Q: What does r2SCAN+U give for Li₂CePuCl₈ (P2/m, no. 10)?
A: The saturation magnetisation μ_0M_s is 0.22 T.